| Crystal | System | Functional | Remark | Result |
|---|---|---|---|---|
| CH3Cl adsorbed on Si-terminated Mo3Si(110) | - | rev-vdW-DF2 | - | shortest adsorbate-to-substrate Cl–Mo bond distance 2.70 Å; r(C–H) within the adsorbate 1.09 Å; r(C–Cl) within the adsorbate 1.81 Å |
| HCl/β-Mo2N(001) adsorption system, bare surface | non-dissociative adsorption, θ = 0.69 nm⁻² | rev-vdW-DF2 | the surface is metastable, as it has a lower form; at best metastable, as a reacted form is lower in r2SCAN+rVV10 | shortest Cl(adsorbate)-Mo(surface) bond length 2.70 Å |
| TiCl4 adsorbed on bare Mo(110) | coverage 0.89 per nm², intact | r2SCAN+rVV10 | partly dissociated, with a bond stretched by over 18%; at best metastable, as a reacted form is lower in r2SCAN+rVV10 | shortest Cl(adsorbate)-Mo(surface) bond length 2.53 Å; shortest Ti(adsorbate)-Mo(surface) bond length 2.56 Å; largest Ti-Cl bond length change upon adsorption 0.430 Å |
| SiBrCl2 on the Mo/Si-terminated (110) surface of tetragonal MoSi2 | - | rev-vdW-DF2 | - | shortest adsorbate-to-substrate Cl–Mo bond distance 2.64 Å; shortest adsorbate-to-substrate Si–Mo bond distance 2.49 Å; shortest silicon-silicon bond from adsorbate to surface 2.74 Å; shortest adsorbate-to-substrate Br–Mo bond distance 2.76 Å; max. Cl-Si bond length (adsorbate) 2.34 Å; r(Si–Br) within the adsorbate 2.59 Å |
| Cl adatom on the Si-terminated (110) surface of Mo5Si3 | - | rev-vdW-DF2 | - | shortest adsorbate-to-substrate Cl–Mo bond distance 2.48 Å |